Y5Ga3 (space group No. 12), neutral Y vacancy (V_{Y}) (site 4 of 4), 32-atom simulation cell
functional: DFT-r2SCAN
density of states N(E) averaged over approximately E_F ± 0.4 eV: 0.859 states/eV per atom